As2Sb2Se3Te3 (space group Imm2) by r2SCAN => density of states within about 0.2 eV of the Fermi level 0.488 states/eV per atom